Computed values

crystal  symmetry  functional  result
WScMgO4  Imma  GGA-PBEsol  average DOS within approximately ±0.4 eV of the Fermi level 0.310 states/eV per atom; Hill shear modulus 54.77 GPa; Young's modulus E in the Hill approximation 149.7 GPa; maximum zone-centre phonon frequency ω_max of the modelled cell 676.5 cm⁻¹; isotropic Poisson ratio (VRH) 0.367; longitudinal sound speed in the polycrystalline material 6.246 km/s
Al3Ga5C2O8  P1  DFT-LDA  electron effective mass 0.34 m_e